| crystal | system | theory | remark | result |
|---|---|---|---|---|
| adsorbate-free Si(100)-p(2×2), buckled dimers | etch step (*Si)2(*SiCl)SiCl → (*Si)2SiCl2 + *Si (Cl moving from its neighbour; once the site has reacted with 1 Cl2), 1.18 nm² slab cell | r²SCAN+rVV10 | not checked against measurements; the product is barely a minimum | reaction energy 1.83 eV |
| bare (110) face of tungsten | reaction HfCl4 → HfCl3* + Cl* at a full inhibitor layer of 1-hexene (bound by BuCHCH2 → C6H11* + ½ H2; 3.4 per nm²), less one molecule per cell,, in-plane cell area 1.48 nm² | r²SCAN+rVV10 | not checked against measurements; the inhibitors move aside, over an unknown barrier | adsorbed-product state energy with respect to the isolated reactants -1.52 eV |
| cleavage of H from the cyclic adsorbate cyclo[C(CH(CH3)2)CH2CH2CH(CH3)CH2CH2]*, leaving cyclo[C(CH(CH3)2)CH2CH2CH(CH3)CH2CH]* and H*, on Ru(10-15) | - | r²SCAN+rVV10//rev-vdW-DF2 | not checked against measurements | reaction energy with each species adsorbed separately -0.75 eV |
| bare (110) face of molybdenum | reaction SiMe(NMe2)3 → C7H20N3Si* + H* (by C-H scission; SiMe(NMe2)3 = tris(dimethylamino)(methyl)silane), in-plane cell area 1.12 nm² | RPBE//r²SCAN+rVV10 | not checked against measurements | energy of the adsorbed products relative to the separated reactants, with surface annealing 0.16 eV |
| the reaction cyclo[CH(O)CHCHCHCH]* → (Cp)* + O* on Rh(111) | - | r²SCAN+rVV10//rev-vdW-DF2 | not checked against measurements; the slab's lower magnetic state isn't used | reaction energy with each species adsorbed separately -1.10 eV |
| amorphous MoO3 with 4.1 OH per nm² (a model of molybdenum's native oxide), carrying the product of Mo(CO)6 → Mo(CO)5* + CO | reaction Mo(CO)5* + H2 → Mo(CO)4(H2)* + CO, in-plane cell area 1.46 nm² | rev-vdW-DF2//r²SCAN+rVV10 | not checked against measurements; its electronic state is in doubt; one patch of a glass that a learned potential made; the precursor's own reaction is doubtful | reaction energy to the fully separated products, referenced to the separated reactants 0.98 eV |
| SiH3Br(ads) → SiH2Br(ads) + H(ads) on Si-terminated tetragonal WSi2(112) | - | r²SCAN+rVV10//rev-vdW-DF2 | not checked against measurements | reaction energy with each species adsorbed separately -1.35 eV |
| amorphous SiO2 film surface with an areal OH density of 4.1/nm² | reaction [C2H3O2]* + Ti(NMe2)4 → NMe2* + [C2H3O2]Ti(NMe2)3 (Ti(NMe2)4 = tetrakis(dimethylamido)titanium) at a full inhibitor layer of acetic acid (bound by AcOH + OH* → C2H3O2* + H2O; 3.4 per nm²), less one molecule per cell,, in-plane cell area 1.45 nm² | HSE06-D3(BJ)//r²SCAN+rVV10 | not checked against measurements; one patch of a glass that a learned potential made; the separated products may be too high; the slab has a lower form | reaction energy to the fully separated products, referenced to the separated reactants -0.36 eV |
| CH2CHO* + O* -> CH2CO* + OH* on Ir (111) | - | RPBE//rev-vdW-DF2 | not checked against measurements | reaction energy with each species adsorbed separately -0.13 eV |
| bare (111) face of copper | reaction [C5H7O2]* + Ta(NMe2)5 → NMe2* + [C5H7O2]Ta(NMe2)4* (Ta(NMe2)5 = pentakis(dimethylamido)tantalum) at a full inhibitor layer of acetylacetone (enol) (bound by Hacac → C5H7O2* + ½ H2; 2.7 per nm²), in-plane cell area 1.48 nm² | rev-vdW-DF2//r²SCAN+rVV10 | not checked against measurements; a product has no bond to the surface, and might desorb | adsorbed-product state energy with respect to the isolated reactants -1.09 eV |
| the reaction CoCl* → Co* + Cl* on Co/Si-terminated CoSi(100) precovered with 15.4 Si per nm² | 1.17 nm² cell | r²SCAN+rVV10//rev-vdW-DF2 | this method puts whole depositions too far uphill; the surface itself rearranges; the layer rearranges into a higher form than its reference, and a lower one may exist; the slab's lower magnetic state isn't used | reaction energy with each species adsorbed separately -1.28 eV |
| reaction TiN* → Ti* + N* on N/Ti-terminated TiN(100) | - | RPBE//rev-vdW-DF2 | this method puts whole depositions too far uphill | reaction energy with each species adsorbed separately 3.13 eV |
| ligand detachment step on Al3Ta(110) with Al termination (Ta(CH3CH(CH2)CH3)(CH3)3Cl* → Ta(CH3)3Cl* + CH3CH(CH2)CH3*) | - | optB88-vdW//rev-vdW-DF2 | this method puts whole depositions too far uphill | reaction energy with each species adsorbed separately -1.12 eV |
| reaction Mo((CH3)3CN)2(N(CH3)2)2(NH3)* → Mo((CH3)3CN)2(N(CH3)2)(NH3)* + N(CH3)2* on Mo/N-terminated β-Mo2N(001) | - | optB88-vdW//rev-vdW-DF2 | this method puts whole depositions too far uphill; the program warned about an electronic state | reaction energy with each species adsorbed separately -0.42 eV |
| surface reaction SiH4* + Cl* → SiH3* + HCl* on the Si-terminated CoSi2(111) surface | - | rev-vdW-DF2 | not checked against measurements; an adsorbed state has a lower form, perhaps behind a barrier | reaction energy with each species adsorbed separately 0.05 eV |
| amorphous Al2O3 film surface with an areal OH density of 7.2/nm² | reaction APTES → C9H22NO3Si* + H* (by N-H scission; APTES = (3-aminopropyl)triethoxysilane), in-plane cell area 1.11 nm² | optB88-vdW//r²SCAN+rVV10 | not checked against measurements; one patch of a glass that a learned potential made; the slab has a lower form | adsorbed-product state energy with respect to the isolated reactants -1.26 eV |